First-principles data

Crystal	Case	Functional	Remark	Solute segregation energy to the lowest-energy site from a substitutional site in bulk Ru (negative if bound) [eV]
F at the (10-11)[1-210] symmetric tilt grain boundary in hcp Ru	one solute atom per 0.66 nm²	PBEsol	the same calculation in r2SCAN missed its lab check	-0.73